Crystal, Case, Method, Remark, Core-level C 1s binding-energy shift (relative to C bonded to 3 H and C in gaseous SiMe3(OEt)) [eV]
OH-terminated amorphous SiO2 (4.1 OH nm⁻²), "C atom (in C4H11OSi; bonded to 3 H and C) of the adsorbed product of the step O-H* + SiMe3(OEt) → O-SiMe2(OEt)* + CH4, 0.69 nm⁻² coverage", PBEsol ΔSCF on r²SCAN+rVV10 geometries, "not checked against measurements; one small patch, and a learned potential made the glass; the surface is metastable, as it has a lower form; the product may have lower forms", -0.14